At the r2SCAN level, the ScSi/Si (110) interface shows a γ_int of 1.02 J/m2.
At the r²SCAN+rVV10 level, Cd2TeF2 (P-3m1) shows a formation energy from the elements of -1.6 eV per atom.
According to HSE06 + spin-orbit coupling, Al0.1875Ga0.8125As/GaAs0.5625Sb0.4375 on GaAs(001) has a CBO (second layer relative to the first layer) of 0.0282 eV, a VBO (first layer relative to the second layer) of -0.696 eV, a computed bandgap of the first layer of 1.53 eV and a computed bandgap of the second layer of 0.866 eV.
At the r²SCAN+rVV10 level, an Au (110)/CuAlTe2 (110) stack shows a shortest interatomic distance across the interface of 2.58 Å and a potential step due to the interface dipole of 0.193 eV.
According to r2SCAN, the Tl/Si (111) interface has a γ_int of 0.767 J/m2.
According to r²SCAN+rVV10, a MgI2 (0001)/SrMg2Bi2 (0001) stack has a W_sep of 0.202 J/m2, a shortest interatomic distance across the interface of 3.37 Å and a potential step due to the interface dipole of -0.435 eV.
At the r²SCAN+rVV10 level, a hexagonal CdS (10-10)/Tl2O (0001) stack shows a W_sep of 0.347 J/m2, a shortest interatomic distance across the interface of 3.08 Å and a potential step due to the interface dipole of 0.855 eV.
According to r²SCAN+rVV10 with HSE06 band edges, I-42d CuGaSe2(110) on P-4m2 AlGaAs2(100) [zincblende (110)] has a VBO (film relative to the substrate) of -0.143 eV and a CBO (film relative to the substrate) of -0.529 eV.
According to r²SCAN+rVV10, a cubic ZnS (110)/Ga2Te5 (121) stack has a W_sep of 0.447 J/m2, a shortest interatomic distance across the interface of 2.34 Å and a potential step due to the interface dipole of 0.167 eV.
According to r²SCAN+rVV10, a CaZnF4 (001)/La2Sn2O7 (100) stack has a W_sep of 1.18 J/m2, a shortest interatomic distance across the interface of 2.05 Å and a potential step due to the interface dipole of 0.426 eV.
At the r2SCAN level, the (105) face of Ta5Ga2N (tantalum gallium nitride) (I4/mmm) shows an electron work function of 4.4 eV.
At the r²SCAN+rVV10 level, an AlF3 (0001)/WS2 (0001) stack shows a shortest interatomic distance across the interface of 2.93 Å and a potential step due to the interface dipole of -0.0602 eV.
According to r²SCAN+rVV10, intermetallic Sc4CuBi2 (P-4m2) has a density ρ of 7.00 g/cm^3, a decomposition energy (negative if stable) of 166 meV atom⁻¹, a crystal binding energy relative to isolated atoms of 4.18 eV per atom and a DOS at the Fermi level of 0.52 per eV per atom.
At the r²SCAN with HSE06 band edges level, the Mg/Si (110) interface shows a Schottky barrier to the conduction band of 0.481 eV and a Schottky barrier to the valence band of 0.638 eV. As measured, Mg on Si has a Schottky barrier for electrons of 0.6 eV (300 K, n-type, highest reported value) and a Schottky barrier for holes of 0.56 eV (single crystal, (111) face, p-type, C-V).
According to r²SCAN+rVV10 with HSE06 band edges, ZrS3/Cu2WS4 bilayer (remark: this method failed a lab check: barrier for holes) has a VBO (bottom layer relative to the top layer) of 0.272 eV.
At the r2SCAN level, Cd2SnGeN4 (I-4) shows a computed electronic band gap of 0.5 eV.
At the r²SCAN+rVV10 with HSE06 band edges level, I4/mmm Ba2ZrS4(001) on R-3 ZnTiO3(10-14) shows a VBO (film relative to the substrate) of 2.03 eV and a CBO (film relative to the substrate) of -1.37 eV.
According to r²SCAN+rVV10, Fm-3m MgS(100) on P63/m LaBr3(10-11) has a W_sep of 0.233 J/m2, a shortest interatomic distance across the interface of 2.78 Å and a potential step due to the interface dipole of -0.310 eV.
At the r²SCAN+rVV10 level, a Hf (10-10)/PtSn (10-11) stack, coincidence cell 3 shows a W_sep of 3.97 J/m2, a shortest interatomic distance across the interface of 2.52 Å and a work function difference (film minus the substrate) of -0.870 eV.
According to r²SCAN+rVV10, a LiBr (100)/CuGaS2 (110) stack, coincidence cell 3 has a W_sep of 0.348 J/m2, a shortest interatomic distance across the interface of 2.42 Å and a potential step due to the interface dipole of -0.817 eV.
At the r²SCAN+rVV10 with HSE06 band edges level, hexagonal NbN (10-10)/CaTe (100) (remark: this method failed a lab check: a barrier's change between two metals on one substrate) shows a Schottky barrier to the conduction band of 2.08 eV and a Schottky barrier to the valence band of -0.0551 eV.
At the r2SCAN level, ZrNb2AlC2 (zirconium niobium aluminum carbide) (P6_3/mmc) (substrate: Ti(0001)) shows a misfit strain for the best simple lattice match to Ti(0001) of 7.8 %, a misfit strain for the best symmetry-preserving match to Ti(0001) of 6.5 %, a lattice mismatch strain with Ti(0001) for the best simple match that retains symmetry of 7.8 % and a minimal coincident interface area (MCIA) with Ti(0001) at 2% tolerance of 142 Å².
According to r²SCAN+rVV10, a Zr (0001)/cubic ZnS (110) stack has a shortest interatomic distance across the interface of 2.47 Å and a potential step due to the interface dipole of 0.139 eV.
According to r²SCAN+rVV10, MoSSe/PtS2 bilayer has an E_b of 16.2 meV/Å^2, an interlayer distance of 3.46 Å and an interface dipole barrier of -0.0940 eV.